When iodoethane adsorbed on amorphous HfO2 with 6.7 OH per nm² (1.19 nm² cell) is calculated with transition-state theory on optB88-vdW//r2SCAN+rVV10 (remark: not checked against measurements; one patch of a glass that a learned potential made), the Arrhenius E_a for molecular desorption at 250 °C is 0.78 eV, the lg(k_des/s⁻¹), molecular desorption, T = 150 °C is 6.9, the lg(k_des/s⁻¹), molecular desorption, T = 250 °C is 8.7, the lg(k_des/s⁻¹), molecular desorption, T = 350 °C is 9.9 and the lg(k_des/s⁻¹), molecular desorption, T = 450 °C is 10.7. When HfI4 adsorbed on a full inhibitor layer of acetic acid (bound by AcOH + NH2* → C2H3O2* + NH3; 4.3 per nm²), less one molecule per cell, on a-Si3N4 surface bearing 4.3 NH2 groups and 4.3 NH groups per nm² (cell footprint 1.16 nm²) is calculated with transition-state theory on rev-vdW-DF2//r2SCAN+rVV10 (remark: not checked against measurements; one patch of a glass that a learned potential made; the slab has a lower form; with estimated vibrations), the Arrhenius E_a for molecular desorption at 250 °C is 1.47 eV, the lg(k_des/s⁻¹), molecular desorption, T = 150 °C is 1.1, the lg(k_des/s⁻¹), molecular desorption, T = 250 °C is 4.5 and the lg(k_des/s⁻¹), molecular desorption, T = 350 °C is 6.7. When tricarbonyl(trimethylenemethane)ruthenium adsorbed on a full inhibitor layer of bis(dimethylamino)dimethylsilane (bound by SiMe2(NMe2)2 + H* → SiC4H12N* + C2H7N; 1.8 per nm²), less one molecule per cell, on a-Al2O3 (7.2 OH/nm²) (cell footprint 1.11 nm²) is calculated with transition-state theory on rev-vdW-DF2//r2SCAN+rVV10 (remark: not checked against measurements; one patch of a glass that a learned potential made; the slab has a lower form; with estimated vibrations), the Arrhenius E_a for molecular desorption at 250 °C is 0.57 eV, the lg(k_des/s⁻¹), molecular desorption, T = 150 °C is 10.8, the lg(k_des/s⁻¹), molecular desorption, T = 250 °C is 12.1 and the lg(k_des/s⁻¹), molecular desorption, T = 350 °C is 13.0. We ran transition-state theory on ωB97M-V//r2SCAN+rVV10 on (cyclopentadienyl)tris(dimethylamido)hafnium adsorbed on methylated amorphous SiO2 (a model of SiOCH), with 2.8 Si-CH3 and 1.4 OH per nm² (1.45 nm² cell) (remark: not checked against measurements; one patch of a glass that a learned potential made; the slab may have a lower form) and found that its Arrhenius E_a for molecular desorption at 250 °C is 0.95 eV, its lg(k_des/s⁻¹), molecular desorption, T = 150 °C is 8.3, its lg(k_des/s⁻¹), molecular desorption, T = 250 °C is 10.5, its lg(k_des/s⁻¹), molecular desorption, T = 350 °C is 11.9 and its lg(k_des/s⁻¹), molecular desorption, T = 450 °C is 13.0. We ran transition-state theory on r2SCAN+rVV10 on AlCl3 adsorbed on bare W(110) (1.13 nm² cell) and found that its Arrhenius E_a for molecular desorption at 250 °C is 2.61 eV, its log10 of the pre-exponential for desorption of the adsorbed molecule without reaction, in s⁻¹, at 250 °C is 16.5, its lg(k_des/s⁻¹), molecular desorption, T = 150 °C is -14.6, its lg(k_des/s⁻¹), molecular desorption, T = 250 °C is -8.7, its lg(k_des/s⁻¹), molecular desorption, T = 350 °C is -4.7 and its lg(k_des/s⁻¹), molecular desorption, T = 450 °C is -1.8. We ran transition-state theory on HSE06-D3(BJ)//r2SCAN+rVV10 on butylphosphonic acid adsorbed on W native oxide, modeled as a-WO3 with 4.1 OH/nm² (cell footprint 1.46 nm²) (remark: not checked against measurements; one patch of a glass that a learned potential made) and found that its Arrhenius E_a for molecular desorption at 250 °C is 1.61 eV, its lg(k_des/s⁻¹), molecular desorption, T = 150 °C is 0.6, its lg(k_des/s⁻¹), molecular desorption, T = 250 °C is 4.3, its lg(k_des/s⁻¹), molecular desorption, T = 350 °C is 6.8 and its lg(k_des/s⁻¹), molecular desorption, T = 450 °C is 8.6. We ran transition-state theory on r2SCAN+rVV10 on (benzene)(1,3-cyclohexadiene)ruthenium adsorbed on a full inhibitor layer of bis(dimethylamino)dimethylsilane (bound by SiMe2(NMe2)2 → SiC6H17N2* + ½ H2; 1.9 per nm²) on Ru(0001) (clean surface) (cell footprint 1.57 nm²) (remark: not checked against measurements; with estimated vibrations) and found that its Arrhenius E_a for molecular desorption at 250 °C is 0.67 eV, its log10 of the pre-exponential for desorption of the adsorbed molecule without reaction, in s⁻¹, at 250 °C is 17.9, its lg(k_des/s⁻¹), molecular desorption, T = 150 °C is 9.9, its lg(k_des/s⁻¹), molecular desorption, T = 250 °C is 11.5 and its lg(k_des/s⁻¹), molecular desorption, T = 350 °C is 12.5. When bis(ethylcyclopentadienyl)ruthenium adsorbed on a full inhibitor layer of 3-hexyne (bound by hexyne → C6H9* + ½ H2; 2.8 per nm²), less one molecule per cell, on clean (100)-oriented TiN surface (cell footprint 1.78 nm²) is calculated with transition-state theory on optB88-vdW//r2SCAN+rVV10 (remark: not checked against measurements; its electronic state is in doubt; with estimated vibrations), the Arrhenius E_a for molecular desorption at 250 °C is 1.12 eV, the lg(k_des/s⁻¹), molecular desorption, T = 150 °C is 4.9, the lg(k_des/s⁻¹), molecular desorption, T = 250 °C is 7.5 and the lg(k_des/s⁻¹), molecular desorption, T = 350 °C is 9.2. When tricarbonyl(cycloheptatriene)molybdenum adsorbed on a full inhibitor layer of trimethoxy(propyl)silane (bound by Si(nPr)(OMe)3 → SiC5H13O2* + CH2O* + ½ H2; 2.0 per nm²), less one molecule per cell, on Mo(110) (clean surface) (cell footprint 1.54 nm²) is calculated with transition-state theory on r2SCAN+rVV10 (remark: not checked against measurements; a structure isn't fully relaxed; with estimated vibrations), the Arrhenius E_a for molecular desorption at 250 °C is 2.60 eV, the log10 of the pre-exponential for desorption of the adsorbed molecule without reaction, in s⁻¹, at 250 °C is 21.3, the lg(k_des/s⁻¹), molecular desorption, T = 150 °C is -9.7, the lg(k_des/s⁻¹), molecular desorption, T = 250 °C is -3.7 and the lg(k_des/s⁻¹), molecular desorption, T = 350 °C is 0.3. When RuO4 adsorbed on a full inhibitor layer of benzenethiol (bound by PhSH → C6H5S* + ½ H2; 5.4 per nm²), less one molecule per cell, on bare Cu(111) (1.48 nm² cell) is calculated with transition-state theory on rev-vdW-DF2//r2SCAN+rVV10 (remark: not checked against measurements; it binds more strongly between the inhibitors; the adsorbed precursor is ionized, so this holds only at about one per cell; with estimated vibrations), the Arrhenius E_a for molecular desorption at 250 °C is 0.59 eV, the lg(k_des/s⁻¹), molecular desorption, T = 150 °C is 8.4, the lg(k_des/s⁻¹), molecular desorption, T = 250 °C is 9.8 and the lg(k_des/s⁻¹), molecular desorption, T = 350 °C is 10.6. When MoOCl4 adsorbed on 4H-SiC(0001), with one OH on each top Si atom (0.98 nm² cell) is calculated with transition-state theory on HSE06-D3(BJ)//r2SCAN+rVV10 (remark: not checked against measurements; an electron probably moves on adsorption; its electronic state is in doubt; on the hexagonally stacked one of this polytype's two terraces), the Arrhenius E_a for molecular desorption at 250 °C is 0.52 eV, the lg(k_des/s⁻¹), molecular desorption, T = 150 °C is 10.4, the lg(k_des/s⁻¹), molecular desorption, T = 250 °C is 11.6, the lg(k_des/s⁻¹), molecular desorption, T = 350 °C is 12.4 and the lg(k_des/s⁻¹), molecular desorption, T = 450 °C is 13.0. We ran transition-state theory on HSE06-D3(BJ)//r2SCAN+rVV10 on butanethiol adsorbed on a-TiO2 (4.1 OH/nm²) (cell footprint 1.46 nm²) (remark: not checked against measurements; one patch of a glass that a learned potential made) and found that its Arrhenius E_a for molecular desorption at 250 °C is 1.14 eV, its lg(k_des/s⁻¹), molecular desorption, T = 150 °C is 3.9, its lg(k_des/s⁻¹), molecular desorption, T = 250 °C is 6.6, its lg(k_des/s⁻¹), molecular desorption, T = 350 °C is 8.3 and its lg(k_des/s⁻¹), molecular desorption, T = 450 °C is 9.6. We ran transition-state theory on r2SCAN+rVV10 on bis(ethylcyclopentadienyl)ruthenium adsorbed on a full inhibitor layer of bis(dimethylamino)dimethylsilane (bound by SiMe2(NMe2)2 + H* → SiC4H12N* + C2H7N; 2.3 per nm²), less one molecule per cell, on hydroxylated (-111) surface of monoclinic ZrO2, with 4.5 bridging OH groups per nm² (cell footprint 1.33 nm²) (remark: not checked against measurements; with estimated vibrations) and found that its Arrhenius E_a for molecular desorption at 250 °C is 1.07 eV, its log10 of the pre-exponential for desorption of the adsorbed molecule without reaction, in s⁻¹, at 250 °C is 18.2, its lg(k_des/s⁻¹), molecular desorption, T = 150 °C is 5.5, its lg(k_des/s⁻¹), molecular desorption, T = 250 °C is 8.0 and its lg(k_des/s⁻¹), molecular desorption, T = 350 °C is 9.6.